Relaxed structures from a DFT study of an ordered monolayer of the carboxylic acid C7HF5O2 (R-COOH → RCOO* + H*, R = pentafluorophenyl, H* on a surface anion) on bare monoclinic HfO2(-111)

They can include metastable forms, forms that only their symmetry keeps from distorting, and reference structures, such as a clean host or a free molecule. Many lattices were held, and may come from another functional. Learned potentials proposed many of the starting structures, and made any amorphous part.

A slab (21 C, 15 F, 3 H, 24 Hf and 54 O atoms), relaxed in rev-vdW-DF2 with the first 24 atoms held:
117
Lattice="6.9255 11.0328 0 -5.6051 3.6776 0 0 0 36" pbc="T T F"
O -3.946 3.174 1
O 2.319 6.852 1
O -0.62 7.771 1.448
O 5.645 11.448 1.448
O -1.22 4.177 1.553
O -0.56 11.532 1.553
Hf -2.428 2.306 1.904
O 2.559 4.306 1.949
Hf -1.768 9.662 1.904
O 3.219 11.661 1.949
O -3.834 5.665 2.135
O 2.431 9.343 2.135
Hf -1.815 6.234 2.16
Hf 4.451 9.911 2.16
Hf 0.645 3.772 2.445
Hf -5.026 3.994 2.425
Hf 1.239 7.671 2.425
Hf 1.305 11.128 2.445
O 0.221 5.776 2.943
O 0.881 13.131 2.943
O -0.571 2.208 3.154
O 0.089 9.564 3.154
O -3.357 3.06 3.492
O 2.908 6.738 3.492
O -1.879 6.578 4.129
O 4.39 10.249 4.129
O 1.038 3.847 4.501
O 1.693 11.197 4.512
O -5.367 3.961 4.737
O 0.891 7.622 4.743
Hf -0.121 5.705 5.046
Hf 0.54 13.064 5.05
O -1.388 4.101 5.204
O 4.874 7.775 5.233
Hf -0.28 2.265 5.296
Hf 0.376 9.609 5.296
Hf -3.337 3.515 5.471
Hf 2.927 7.156 5.489
O -1.559 9.019 5.544
O -2.217 1.687 5.559
Hf -2.825 7.452 5.758
Hf 3.451 11.14 5.754
O -3.818 5.518 6.068
O 2.442 9.159 6.052
O 1.614 5.586 6.281
O 2.3 12.976 6.262
O -1.136 6.532 6.623
O 5.161 10.253 6.616
O -0.215 2.714 7.327
O 0.369 10.029 7.347
O -3.02 3.588 7.618
O 3.264 7.139 7.667
O 3.039 11.031 7.839
O -3.105 7.432 7.909
Hf 2.109 9.06 8.145
Hf -4.152 5.4 8.197
O 0.826 7.484 8.348
Hf 2.7 13.036 8.4
O -5.361 3.812 8.53
Hf 1.924 5.696 8.453
Hf -1.127 6.83 8.648
Hf 5.143 10.595 8.643
O 0.758 12.461 8.641
O 0.018 5.072 8.656
O -2.207 1.548 8.911
Hf -1.312 3.491 8.904
Hf -0.537 10.988 8.923
O 3.859 9.017 9.163
O -2.392 5.331 9.289
O -1.649 8.985 9.446
O 0.44 2.633 9.844
O 1.074 9.859 9.82
H -1.653 8.874 10.423
O 1.713 6.121 10.589
H 1.451 10.202 10.649
O 2.841 13.307 10.589
H 0.361 2.172 10.699
O -0.418 6.883 10.749
O 5.421 10.317 10.818
O -2.038 3.164 10.986
O -0.317 11.725 11.094
C 0.703 6.562 11.242
C -3.087 2.547 11.336
C 5.392 9.246 11.506
F 2.64 11.084 12.179
C 0.866 6.704 12.72
F -0.34 8.772 12.746
F -0.018 0.358 12.766
C -3.175 2.099 12.765
F 2.112 4.667 12.886
C 5.51 9.442 12.996
C 3.115 11.934 13.121
C 0.306 7.787 13.41
C 1.564 5.752 13.475
F 4.047 7.608 13.467
C 6.255 10.498 13.547
F -2.056 4.055 13.565
C -2.654 2.875 13.812
C 4.866 8.586 13.902
C 2.978 11.536 14.447
C 0.433 7.923 14.789
F 2.36 10.372 14.752
C 1.69 5.861 14.857
C 6.39 10.665 14.923
C -2.778 2.492 15.147
C 4.976 8.745 15.283
F 0.205 0.647 15.419
F -0.097 8.987 15.423
C 1.127 6.954 15.515
C 3.493 12.335 15.466
F 2.351 4.921 15.558
C 5.754 9.781 15.797
F -2.288 3.269 16.128
F 4.304 7.932 16.117
F 3.362 11.955 16.748
F 1.254 7.078 16.845
F 5.873 9.946 17.123

A slab (21 C, 15 F, 3 H, 24 Hf and 54 O atoms), relaxed in rev-vdW-DF2 with the first 24 atoms held:
117
Lattice="-11.8704 0 0 -0.6602 -7.3552 0 0 0 36" pbc="T T F"
O -4.606 -4.181 1
O -10.211 -0.504 1
O -1.94 -6.94 1.448
O -7.545 -3.262 1.448
O -8.146 -6.856 1.553
O -1.881 -3.178 1.553
O -4.367 -6.727 1.949
Hf -3.089 -5.049 1.904
O -9.972 -3.049 1.949
Hf -8.694 -1.371 1.904
O -10.76 -5.368 2.135
O -4.494 -1.69 2.135
Hf -8.74 -4.799 2.16
Hf -2.475 -1.122 2.16
Hf -6.28 -7.26 2.445
Hf -11.952 -7.039 2.425
Hf -11.885 -3.583 2.445
Hf -5.687 -3.361 2.425
O -6.705 -5.257 2.943
O -0.44 -1.579 2.943
O -1.231 -5.147 3.154
O -6.836 -1.469 3.154
O -4.018 -4.295 3.492
O -9.623 -0.617 3.492
O -8.803 -4.447 4.125
O -2.538 -0.792 4.134
O -5.885 -7.197 4.505
O -11.504 -3.505 4.508
O -12.303 -7.081 4.73
O -6.025 -3.402 4.749
Hf -7.05 -5.326 5.05
Hf -0.782 -1.648 5.047
O -8.32 -6.926 5.194
Hf -0.945 -5.098 5.297
O -2.047 -3.262 5.252
Hf -6.549 -1.416 5.29
O -2.883 -5.693 5.53
Hf -3.998 -3.879 5.497
Hf -9.607 -0.163 5.466
O -8.482 -1.99 5.562
Hf -9.75 -3.571 5.749
Hf -4.138 -7.256 5.764
O -10.771 -5.522 6.046
O -4.457 -1.867 6.078
O -5.317 -5.448 6.274
O -10.892 -1.737 6.268
O -8.064 -4.478 6.616
O -1.758 -0.794 6.626
O -6.477 -0.929 7.305
O -0.959 -4.721 7.37
O -9.292 -0.083 7.617
O -3.656 -3.926 7.664
O -4.407 -7.266 7.896
O -10.159 -3.68 7.851
Hf -11.069 -5.638 8.189
Hf -4.84 -1.969 8.154
O -6.069 -3.54 8.363
Hf -10.487 -1.668 8.405
O -12.325 -7.232 8.502
Hf -5.013 -5.353 8.452
Hf -8.083 -4.12 8.634
O -6.908 -5.948 8.654
O -0.576 -2.256 8.66
Hf -1.753 -0.507 8.658
Hf -1.873 -3.76 8.928
O -8.486 -2.12 8.917
Hf -7.576 -0.148 8.891
O -3.065 -2.041 9.127
O -9.326 -5.67 9.285
O -2.952 -5.738 9.472
O -12.106 -4.809 9.84
O -5.833 -1.071 9.808
H -2.985 -5.861 10.446
O -5.239 -5.023 10.608
O -10.35 -1.248 10.554
H -11.743 -4.534 10.7
H -5.885 -1.406 10.72
O -7.336 -4.149 10.764
O -1.592 -0.776 10.854
O -8.278 -0.427 10.975
O -1.755 -3.042 11.09
C -6.276 -4.629 11.25
C -9.38 -0.945 11.325
C -1.72 -1.85 11.534
F -10.546 -3.37 12.322
F -5.64 -7.081 12.596
C -6.21 -4.766 12.744
C -9.57 -1.232 12.782
F -1.202 -7.008 13.033
F -6.711 -2.455 13.044
C -1.836 -1.68 13.023
C -10.16 -2.426 13.213
C -5.899 -5.985 13.349
F -3.181 -3.658 13.265
F -9.247 -6.504 13.427
C -6.476 -3.681 13.579
C -1.253 -0.592 13.695
C -2.534 -2.606 13.816
C -9.154 -0.328 13.767
C -10.337 -2.712 14.564
C -5.881 -6.129 14.734
F -10.904 -3.874 14.952
C -6.45 -3.794 14.966
C -9.334 -0.586 15.123
C -1.334 -0.448 15.078
C -2.637 -2.47 15.197
F -5.606 -7.329 15.292
C -6.156 -5.029 15.546
C -9.929 -1.783 15.523
F -1.39 -6.763 15.69
F -6.682 -2.719 15.747
C -2.028 -1.39 15.836
F -3.338 -3.368 15.92
F -9.597 -7.045 16.047
F -10.113 -2.042 16.828
F -6.123 -5.154 16.881
F -2.117 -1.256 17.166

A slab (21 C, 15 F, 3 H, 24 Hf and 54 O atoms), relaxed in rev-vdW-DF2 with the first 24 atoms held:
117
Lattice="-11.8704 0 0 -0.6602 -7.3552 0 0 0 36" pbc="T T F"
O -4.606 -4.181 1
O -10.211 -0.504 1
O -1.94 -6.94 1.448
O -7.545 -3.262 1.448
O -8.146 -6.856 1.553
O -1.881 -3.178 1.553
O -4.367 -6.727 1.949
Hf -3.089 -5.049 1.904
O -9.972 -3.049 1.949
Hf -8.694 -1.371 1.904
O -10.76 -5.368 2.135
O -4.494 -1.69 2.135
Hf -8.74 -4.799 2.16
Hf -2.475 -1.122 2.16
Hf -6.28 -7.26 2.445
Hf -11.952 -7.039 2.425
Hf -11.885 -3.583 2.445
Hf -5.687 -3.361 2.425
O -6.705 -5.257 2.943
O -0.44 -1.579 2.943
O -1.231 -5.147 3.154
O -6.836 -1.469 3.154
O -4.018 -4.295 3.492
O -9.623 -0.617 3.492
O -8.806 -4.449 4.13
O -2.53 -0.769 4.136
O -5.886 -7.194 4.507
O -11.497 -3.502 4.506
O -12.301 -7.086 4.73
O -6.027 -3.401 4.75
Hf -7.054 -5.324 5.056
Hf -0.787 -1.65 5.057
O -8.319 -6.927 5.212
O -2.058 -3.258 5.199
Hf -0.94 -5.104 5.256
Hf -6.545 -1.412 5.302
Hf -4.005 -3.865 5.482
Hf -9.607 -0.168 5.476
O -2.871 -5.688 5.565
O -8.486 -1.988 5.567
Hf -4.132 -7.261 5.775
Hf -9.75 -3.567 5.764
O -10.769 -5.525 6.055
O -4.461 -1.854 6.071
O -5.31 -5.453 6.276
O -10.9 -1.736 6.288
O -8.065 -4.469 6.627
O -1.776 -0.835 6.654
O -0.904 -4.612 7.287
O -6.474 -0.951 7.321
O -3.669 -3.865 7.611
O -9.298 -0.072 7.628
O -4.411 -7.294 7.925
O -10.165 -3.666 7.871
Hf -11.059 -5.62 8.196
Hf -4.81 -1.962 8.177
Hf -5.013 -5.342 8.446
O -6.061 -3.532 8.37
Hf -10.5 -1.646 8.435
O -12.358 -7.185 8.454
O -6.908 -5.945 8.649
Hf -8.078 -4.109 8.656
Hf -1.764 -0.5 8.715
Hf -1.892 -3.785 8.774
O -0.571 -2.233 8.774
Hf -7.567 -0.147 8.9
O -8.504 -2.113 8.952
O -3.045 -2.088 9.249
O -9.33 -5.665 9.286
O -2.963 -5.64 9.368
O -12.196 -4.74 9.848
O -5.817 -1.069 9.802
H -2.849 -5.693 10.393
O -10.304 -0.998 10.518
O -5.245 -5.025 10.574
H -12.318 -5.229 10.684
O -7.334 -4.152 10.776
H -5.766 -1.28 10.751
O -1.526 -0.528 10.859
O -8.183 -0.384 11.001
C -6.259 -4.621 11.242
C -9.326 -0.827 11.323
C -2.291 -7.149 11.901
O -2.421 -5.896 11.891
F -10.808 -3.138 12.151
F -3.052 -2.252 12.379
F -5.531 -7.045 12.569
C -6.122 -4.736 12.73
C -9.532 -1.201 12.753
F -6.635 -2.43 13.035
C -10.23 -2.369 13.098
C -1.617 -0.524 13.214
C -5.747 -5.943 13.326
C -2.314 -1.729 13.384
F -8.93 -6.683 13.539
C -6.343 -3.643 13.568
C -8.94 -0.473 13.794
F -0.847 -6.25 14.217
C -0.921 -0.025 14.32
C -10.306 -2.809 14.418
C -2.322 -2.405 14.601
C -5.622 -6.069 14.706
F -10.966 -3.945 14.723
F -3.028 -3.547 14.746
C -6.211 -3.739 14.95
C -9.022 -0.885 15.12
F -5.281 -7.253 15.256
C -9.699 -2.065 15.431
C -5.855 -4.961 15.522
C -0.906 -0.693 15.543
F -6.392 -2.655 15.732
C -1.613 -1.888 15.684
F -8.445 -0.163 16.097
F -0.193 -0.208 16.58
F -9.778 -2.48 16.704
F -5.719 -5.067 16.853
F -1.606 -2.54 16.857

A slab (7 C, 5 F, 1 H, 12 Hf and 26 O atoms), relaxed in rev-vdW-DF2 with the first 12 atoms held:
51
Lattice="6.2653 3.6776 0 -5.6051 3.6776 0 0 0 36" pbc="T T F"
O -3.946 3.174 1
O 4.985 4.093 1.448
O -1.22 4.177 1.553
Hf -2.428 2.306 1.904
O 2.559 4.306 1.949
O 1.771 1.988 2.135
Hf 3.791 2.556 2.16
Hf 0.645 3.773 2.445
Hf -5.026 3.994 2.425
O 0.221 5.776 2.943
O -0.571 2.208 3.154
O -3.358 3.061 3.492
O 3.733 2.905 4.126
O 1.034 3.856 4.503
O 0.228 0.274 4.74
Hf -0.111 5.705 5.032
O -1.39 4.101 5.201
Hf -0.286 2.261 5.309
Hf -3.338 3.507 5.488
O -2.217 1.676 5.582
Hf 2.761 3.788 5.744
O 1.782 1.824 6.044
O 1.625 5.614 6.287
O 4.477 2.858 6.603
O -0.216 2.753 7.333
O -2.988 3.578 7.649
O 2.404 3.692 7.83
Hf 1.482 1.731 8.188
O 0.214 0.136 8.393
Hf 4.499 3.232 8.548
Hf 2.037 5.681 8.456
Hf -1.26 3.538 8.931
O 0.109 5.121 8.883
O -2.216 1.511 9.049
O -2.347 5.395 9.26
O 0.442 2.555 9.852
O -4.068 2.761 10.507
H 0.29 2.046 10.668
O -1.956 3.37 11.031
C -3.147 3.069 11.335
F 6.045 3.627 12.276
C -3.536 3.087 12.78
C -4.865 3.32 13.178
F -1.304 2.609 13.522
C -2.602 2.848 13.802
C 1.014 6.968 14.514
F 5.335 3.514 14.862
C -2.972 2.815 15.144
C -4.301 3.036 15.502
F -2.054 2.566 16.098
F 1.601 6.685 16.793

A slab (7 C, 5 F, 1 H, 12 Hf and 26 O atoms), relaxed in rev-vdW-DF2 with the first 12 atoms held:
51
Lattice="6.2653 3.6776 0 -5.6051 3.6776 0 0 0 36" pbc="T T F"
O -3.946 3.174 1
O 4.985 4.093 1.448
O -1.22 4.177 1.553
Hf -2.428 2.306 1.904
O 2.559 4.306 1.949
O 1.771 1.988 2.135
Hf 3.791 2.556 2.16
Hf 0.645 3.773 2.445
Hf -5.026 3.994 2.425
O 0.221 5.776 2.943
O -0.571 2.208 3.154
O -3.358 3.061 3.492
O 3.733 2.902 4.126
O 1.033 3.853 4.503
O 0.228 0.273 4.74
Hf -0.112 5.705 5.033
O -1.389 4.099 5.204
Hf -0.288 2.261 5.31
Hf -3.339 3.503 5.487
O -2.219 1.674 5.575
Hf 2.763 3.787 5.742
O 1.782 1.823 6.04
O 1.626 5.613 6.28
O 4.475 2.854 6.607
O -0.23 2.734 7.341
O -2.981 3.577 7.651
O 2.399 3.693 7.827
Hf 1.481 1.729 8.17
O 0.219 0.133 8.362
Hf 2.039 5.675 8.448
Hf 4.509 3.237 8.555
O 0.109 5.113 8.907
O -2.21 1.512 9.031
Hf -1.265 3.525 8.951
O -2.356 5.408 9.255
O 0.438 2.518 9.867
O 2.131 6.368 10.5
H 0.916 2.971 10.584
O -2.071 3.446 11.013
C -3.319 3.346 11.232
F 5.67 3.518 11.748
C -3.933 4.133 12.346
C 0.269 0.568 12.485
F -1.81 4.921 13.161
C -3.155 4.952 13.19
C -0.316 1.454 13.387
F -1.657 1.532 13.492
C 1.875 2.166 14.093
C 0.488 2.261 14.19
F 2.653 2.936 14.878
F -0.07 3.114 15.062

A slab (7 C, 5 F, 1 H, 12 Hf and 26 O atoms), relaxed in rev-vdW-DF2 with the first 12 atoms held:
51
Lattice="6.2653 3.6776 0 -5.6051 3.6776 0 0 0 36" pbc="T T F"
O -3.946 3.174 1
O 4.985 4.093 1.448
O -1.22 4.177 1.553
Hf -2.428 2.306 1.904
O 2.559 4.306 1.949
O 1.771 1.988 2.135
Hf 3.791 2.556 2.16
Hf 0.645 3.773 2.445
Hf -5.026 3.994 2.425
O 0.221 5.776 2.943
O -0.571 2.208 3.154
O -3.358 3.061 3.492
O 3.735 2.909 4.126
O 1.035 3.857 4.502
O 0.228 0.273 4.74
Hf -0.112 5.706 5.034
O -1.392 4.101 5.191
Hf -0.287 2.265 5.304
Hf -3.34 3.504 5.489
O -2.214 1.675 5.584
Hf 2.76 3.791 5.746
O 1.783 1.827 6.038
O 1.624 5.612 6.291
O 4.469 2.849 6.605
O -0.208 2.778 7.327
O -2.981 3.569 7.642
O 2.408 3.704 7.836
Hf 1.486 1.731 8.168
O 0.208 0.144 8.337
Hf 4.501 3.238 8.55
Hf 2.045 5.692 8.469
Hf -1.245 3.535 8.933
O 0.125 5.137 8.927
O -2.213 1.516 9.066
O -2.344 5.387 9.225
O 0.452 2.544 9.843
O -4.052 2.96 10.477
H 0.267 1.996 10.627
O -1.914 3.441 11.052
C -3.17 3.507 11.225
F 3.697 2.31 12.012
C -3.712 4.422 12.283
C 2.491 1.995 12.519
F 0.685 6.682 12.742
C 0.635 0.521 12.87
C 1.833 3.001 13.227
F 2.402 4.212 13.372
C -0.019 1.501 13.61
C 0.573 2.757 13.767
F -1.213 1.253 14.179
F -0.066 3.717 14.453
